First-principles data

RS-DDH predicts that Rb3TeH [Pm-3m] has a calculated Eg (direct) of 4.082 eV.
vdW-DF3-opt2 predicts that Ga2Al2As2PSb [P2] has an atomic volume of 23.9 Å³ per atom.
r2SCAN+D4+SOC predicts that HgMgZn2SeTe3 [Pm] has an electron band mass of 0.12 mₑ.
TASK predicts that Cd4MgTe5 (cadmium magnesium telluride) [I-4m2] has a hole effective mass (harmonic mean over directions) of 0.334 mₑ.
DFT (PBEsol) predicts that intermetallic Sc3Ni2Zn [P4/mmm] (remark: doubtful) has a N(E) within ~0.2 eV of EF of 0.710 states/eV per atom.
PET-OMAD-S (machine-learned potential) gives intermetallic TaRh [P4/nmm] an atomic volume of 15.8 Å³ per atom.
HSE06+BSE gives Rb2LiAlF6 (rubidium lithium aluminum fluoride) [Fm-3m] an Eb^exc of the direct-exciton ground state of 1.587 eV and a n(589 nm) with excitonic effects of 1.510.
HSE06 hybrid DFT gives ScMn2Si2 (scandium manganese silicide) [I4/mmm] a net magnetic moment μ of 1.53 μB per atom.
DFT (PBEsol) gives RbNaO (rubidium sodium oxide) [F-43m] a median photon energy of the optical transitions of 5.742 eV.
DFT (PBEsol) gives SrCaMn4P4 (strontium calcium manganese phosphide) [Cmmm] an atomic volume of 15.5 Å³ per atom.
r2SCAN+D3(BJ) predicts that Ba2AlO3Cl [P4/nmm] has a min. optical phonon freq. at Γ (imag. as negative) of 43.02 cm-1, a mean electronic dielectric constant ε∞ of 3.634, a directionally averaged long-wavelength refractive index of 1.906 and an extraordinary minus ordinary refractive index of -0.009.
r2SCAN+rVV10 gives Ti2CdN (titanium cadmium nitride) [Cmcm] an atomic volume of 13.9 Å³ per atom.